First-principles data

MgNi10V2O16 in R-3m; r2SCAN+U (remark: the magnetic order is undecided); net magnetization: 0.28 μB/atom
LuCuZnAs2 in P2/m; r²SCAN; net magnetization: 0.00 μB/atom